ZrTiGe4O12 (space group No. 5)
functional: DFT (PBE)
remark: doubtful
harmonic average of the effective mass of holes over crystal directions: 2.535 mₑ

Ti3GeO8 (space group No. 6), under uniaxial strain of -2% in the [010] direction
functional: DFT (PBEsol)
remark: doubtful
harmonic average of the effective mass of holes over crystal directions: 3.471 mₑ

In2Ga2SSe3 (space group No. 156), +2.4% equibiaxial strain in (0001)
functional: PBE+D3(BJ)
remark: doubtful: the gap is so narrow that the bands may be inverted
harmonic average of the effective mass of holes over crystal directions: 0.282 mₑ

Ba2SrSeO6 (space group No. 148)
functional: DFT (PBEsol)
remark: doubtful
harmonic average of the effective mass of holes over crystal directions: 1.897 mₑ